defect complex of an oxygen vacancy and an added nitrogen atom near the a-HfO₂/a-In₂O₃ heterointerface (1.3 Å into the amorphous In2O3 from interface 1) was studied in r2SCAN (remark: one site in one model; one charge is only metastable; includes a wider rearrangement of the stack; an unsure charge correction; the same calculation in HSE06 missed its lab check), where its E(+3/+2) − E_V, with E_V of amorphous In₂O₃ equals 2.26 eV.